* amorphous SiO₂ with a methylated surface, used as a model of SiOCH, having 2.8 Si-CH₃ and 1.4 OH per square nanometer, bis(ethylcyclopentadienyl)ruthenium adsorbed on a full inhibitor layer of butyl(dimethylamino)dimethylsilane (bound by SiMe2(nBu)(NMe2) + H* → SiC6H15* + C2H7N; 0.7 per nm²), simulation cell cross-section 1.45 nm²: transition-state theory on rev-vdW-DF2//r2SCAN+rVV10 (remark: not checked against measurements; one patch of a glass that a learned potential made; the slab may have a lower form; with estimated vibrations) log10 of the rate constant of molecular desorption in s⁻¹ (150 °C) 12.0